Computed values

formula & system & method & remark & result \\
\hline
otherwise H-covered Si(001)-2×1 & reaction AsH3(g) → AsH2* + H* (dissociative adsorption) at the two atoms of one dimer (bare Si and bare Si), 2.36 nm² cell & HSE06-D3(BJ)//r2SCAN+rVV10 & r2SCAN+rVV10 missed its lab check on barriers & activation barrier relative to the adsorbed state 0.52 eV; apparent activation energy (TS relative to the separated reactants) -0.48 eV; reverse reaction barrier 2.25 eV \\
clean (110) surface of molybdenum & reaction [C5H7O2]* + Mo(C6H6)2 → [C5H7O2]Mo(C6H6)* + C6H6 at a full inhibitor layer of acetylacetone (enol) (bound by Hacac → C5H7O2* + ½ H2; 3.3 per nm²), slab cell with a surface area of 1.54 nm² & optB88-vdW//r2SCAN+rVV10 & not checked against measurements; from a constrained structure, not a true saddle; the true top may be higher & activation energy from the adsorbed state 1.65 eV \\
a-SiO$_2$ with a surface OH coverage of 4.1 per nm² & reaction OH* + APTES → C9H22NO3Si* + H2O (APTES = (3-aminopropyl)triethoxysilane), slab cell with a surface area of 1.45 nm² & rev-vdW-DF2//r2SCAN+rVV10 & r2SCAN+rVV10 missed its lab check on barriers; a lower path may exist; one patch of a glass that a learned potential made; the slab has a lower form & activation energy from the adsorbed state 1.64 eV; apparent barrier (transition state vs. separated reactants) -0.03 eV \\
a-HfO$_2$ with a surface OH coverage of 6.7 per nm² & reaction [C6H6N]* + MoCl5 → Cl* + [C6H6N]MoCl4 at a full inhibitor layer of aniline (bound by aniline + OH* → C6H6N* + H2O; 4.2 per nm²), slab cell with a surface area of 1.19 nm² & r2SCAN+rVV10 & not checked against measurements; from a constrained structure, not a true saddle; one patch of a glass that a learned potential made; the adsorbed precursor is ionized, so this holds only at about one per cell & activation energy from the adsorbed state 0.97 eV \\
Cl-terminated Si(001)-(2×1) & reaction H2(g) + Cl* → H* + HCl(g) (exchange with a surface group; the two bonds swap partners) at a surface Ge atom next to Ge, lateral cell area of 2.36 nm² & RPBE//r2SCAN+rVV10 & not checked against measurements & activation barrier relative to the adsorbed state 2.19 eV; apparent activation energy (TS relative to the separated reactants) 2.20 eV; E$_b$,rev referenced to the adsorbed products 1.90 eV \\
a-Ta$_2$O$_5$ with a surface OH coverage of 4.7 per nm² & reaction O-H* + Mo(NtBu)2(NMe2)2 → O-Mo(NtBu)(NHtBu)(NMe2)2* (Mo(NtBu)2(NMe2)2 = bis(tert-butylimido)bis(dimethylamido)molybdenum), slab cell with a surface area of 1.27 nm² & r2SCAN+rVV10 & this method missed its lab check on barriers; a lower, reacted state exists; crowded by its periodic images; one patch of a glass that a learned potential made; the slab has a lower form & activation energy from the adsorbed state 0.63 eV \\
β-Si3N4(0001) with 6.0 NH2 and 6.0 NH per nm² & reaction N-Si(SiCl3)Cl2* + H → N-Si(SiCl3)Cl* + HCl (ligand's removal by a hydrogen atom; following N-H* + Si2Cl6 → N-Si(SiCl3)Cl2* + HCl; the grafted Si is bonded to one NH of the surface; SiCl3 = trichlorosilyl), 1.50 nm² cell & r2SCAN+rVV10 & not checked against measurements & activation barrier relative to the adsorbed state 0.52 eV; apparent activation energy (TS relative to the separated reactants) 0.41 eV; E$_b$,rev referenced to the adsorbed products 0.47 eV; energetic span δE, max(E$_j$ − E$_i$) with state j after state i, desorption included 0.52 eV \\
hydroxylated α-Al2O3(0001), with 15.3 bridging OH per nm² & reaction O-H* + O-AlMe2* → (O)2AlMe* + CH4 (later ligand exchange; following O-H* + AlMe3 → O-AlMe2* + CH4; the grafted Al is bonded to one O and one OH of the surface), 1.37 nm² cell & ωB97M-V//r2SCAN+rVV10 & r2SCAN+rVV10 missed its lab check on barriers & activation energy barrier (E$_a$) 0.88 eV; E$_b$,rev referenced to the adsorbed products 2.08 eV \\
H-terminated Ge(001)-(2×1) & reaction Si3H8(g) + H* → SiH3* + Si2H6(g) (exchange with a surface group; the molecule's Si atom gives one of its own H atoms to the leaving group, and takes the surface's) at a surface Ge atom, lateral cell area of 2.56 nm² & rev-vdW-DF2//r2SCAN+rVV10 & not checked against measurements; a higher saddle may lie on the way & activation barrier relative to the adsorbed state 1.73 eV; apparent activation energy (TS relative to the separated reactants) 1.30 eV; E$_b$,rev referenced to the adsorbed products 1.94 eV; energetic span δE, max(E$_j$ − E$_i$) with state j after state i, desorption included 1.73 eV \\
bare TiN(100) & reaction [C2H6N]* + MoCp2H2 → H* + [C2H6N]MoH(C5H5)2 (MoCp2H2 = bis(cyclopentadienyl)dihydridomolybdenum) at a full inhibitor layer of bis(dimethylamino)dimethylsilane (bound by SiMe2(NMe2)2 → SiC4H12N* + C2H6N*; 1.1 per nm²), 1.78 nm² cell & r2SCAN+rVV10 & not checked against measurements; from a constrained structure, not a true saddle; its electronic state is in doubt; the true top may be higher & activation energy from the adsorbed state 2.85 eV \\